Formula; Symmetry; Theory; Density [g/cm³]; Mean nearest-neighbour (NN) spacing [angstrom]; Lattice constant a [angstrom]; c lattice constant [angstrom]; Mean distance between the cadmium site and the 6 closest atoms [angstrom]; experiment
hexagonal CdS; P6₃/mmc, hexagonal; rev-vdW-DF2; 5.789; 2.747; 3.850; 6.455; 2.747; CdS (greenockite, P63mc): density 4.8 g/cm³ (specific gravity of mineral)